At the r2SCAN+rVV10 shifted to the HSE06 gap level, Pb2HgO2IBr (Cm) shows an absorption threshold for vertical transitions at α = 1 μm⁻¹ of 3.36 eV, a calculated onset–gap separation (E_onset − E_gap) of 0.53 eV, an absorption threshold for vertical transitions at α = 10 μm⁻¹ of 3.75 eV, an α at 589 nm (direct transitions only) of 0.00 per μm and a photovoltaic efficiency limit of a 0.5 μm film from direct optical transitions of 1.7 %.